compound, symmetry, method, computed minimum direct band gap [eV], computed band gap with SOC [eV], "computed direct gap E_g,dir with spin-orbit coupling included [eV]"
ZrTi2Pd4Sb4, "I-42m, #121", HSE, 1.43, 0.98, 1.38